{"formula": "Ru3Ir intermetallic", "sg": "P-6m2, hexagonal", "case": "(11-20) facet, film thickness 8.1 Å", "xc": "OFR2", "work function [eV]": 4.5}
{"formula": "Zr3Ga3Al intermetallic", "case": "slab model of the (100) surface, ca. 10 Å thick, in the ordered crystal's own setting", "xc": "DFT-PBEsol", "work function [eV]": 3.8}
{"formula": "barium iron phosphide (BaFeP)", "sg": "P4/nmm, tetragonal", "case": "(101) facet, film thickness 10.6 Å", "xc": "BEEF-vdW", "work function [eV]": 3.3}
{"formula": "CuBi intermetallic", "sg": "Pmma, orthorhombic", "case": "two-dimensional crystal, 1-layer slab", "xc": "r2SCAN+D4+SOC", "work function [eV]": 3.8}